formula  space group  case  functional  remark  result
NbS₂  -  neutral S-site vacancy (VS) in a sheet, calculated in a cell of 36 atoms  r2SCAN+SOC  -  DOS within ~0.4 eV of EF 0.505 states/eV per atom
trigonal GaInS₂  P3m1  nanosheet, 4-layer stack  DFT-LDA  doubtful  ionization potential (IP) 6.39 eV
L12 Ni₃Mn (111)  Pm-3m  4.1-Å-thick slab  RPBE  -  net magnetization 1.40 Bohr magnetons per atom
tetragonal Fe₂As (100)  -  5.5-Å-thick slab  r2SCAN+rVV10  -  net magnetization 1.81 Bohr magnetons per atom
monoclinic NiRuGe₂ (001)  P2₁/m  12.6-Å-thick slab  GGA-PBE  doubtful: it includes the strain energy of another functional's geometry  surface energy 1.52 J/m2
trigonal Ga₃In₅Te₂Se₂S₄  P3m1  -  PBE+D3(BJ)  doubtful: the cell and its end members may not have kept one structure  E_mix (ref. In₄TeSeS₂ and Ga₄TeSeS₂, both P3m1) 15.12 meV/atom
orthorhombic TiHf₂C₃ (010)  Immm  6.8-Å-thick slab  GGA-PBEsol  -  surface energy 1.90 J/m2
tetragonal NiSi₂  I4/mcm  neutral Si-site vacancy (VSi), 24-atom simulation cell, +0.8% equibiaxial strain parallel to (001)  GGA-PBE  -  DOS within ~0.4 eV of EF 0.325 states/eV per atom
Sn7Ge  P-43m  -  GGA-PBEsol  -  volume per atom 33.5 Å³/atom
Ga2NP  Pmn21  -  GGA-PBEsol  -  incompressibility 116 GPa
rhombohedral TaHfVSe₆  R3  nanosheet, 1 ML  PBE+D3(BJ)  -  E_form -0.80 eV/atom
chi-Co₃W  -  -  PW91  -  DOS within ~0.2 eV of EF 0.708 states/eV per atom; spin polarization near the Fermi level -13.85 %; largest single-site spin moment (m_max) 0.344 Bohr magnetons